Calculated properties

Formula & Symmetry & Theory & Remark & Result \\
\hline
1T-PtSSe & - & rev-vdW-DF2 & - & average v$_F$ 4.116 10⁵ m/s \\
Ce$_2$NAs & R-3m & GGA-PBEsol & - & average v$_F$ 0.997 10⁵ m/s \\
CsCl-type MgRh & Pm-3m & GGA-PBE & - & average v$_F$ 5.737 10⁵ m/s \\
Heusler Co2FeGe & Fm-3m & revPBE & - & average v$_F$ 2.893 10⁵ m/s; maximum local spin moment 2.811 Bohr magnetons \\
CuAl3 & R-3m & GGA-PBEsol & doubtful & average v$_F$ 10.18 10⁵ m/s \\
TiS (titanium(II) sulfide) & P-6m2 & GGA-PBE & - & average v$_F$ 2.186 10⁵ m/s \\
AuInSn$_2$ & P4/mmm & r²SCAN & doubtful & average v$_F$ 9.245 10⁵ m/s \\
beta-zirconium monosilicide & - & GGA-PBEsol & doubtful & average v$_F$ 4.882 10⁵ m/s \\
TaSi & P6$_3$/mmc & r²SCAN & doubtful & average v$_F$ 4.154 10⁵ m/s \\
MnFeCo$_2$ & Immm & GGA-PBE & - & average v$_F$ 3.034 10⁵ m/s; spin polarization around the Fermi energy -8.57 %; maximum local spin moment 2.710 Bohr magnetons \\
Li$_2$CaSi & P4/mmm & GGA-PBEsol & - & average v$_F$ 3.688 10⁵ m/s \\
InGaNSb & R3m & GGA-PBEsol & doubtful & average v$_F$ 4.108 10⁵ m/s \\